HSE03 gives UIr2 in Fd-3m a magnetic moment of 0.60 μB per atom.